Computed values

DFT (LDA) gives a dilute Bi solute in MnP-type PdSi in Pnma a heat of solution of Bi on Si's site of 1.74 eV, a heat of solution of Bi on Si's site at saturation of 1.74 eV and a change of volume by one atom of Bi on Si's site of 13.5 Å³.